- RuTaV [P4/nmm]: r2SCAN meta-GGA sizes of spin moments (with spin-orbit coupling, V) 0.35 μB, net spin moment (with spin-orbit coupling) 0.36 μB per formula unit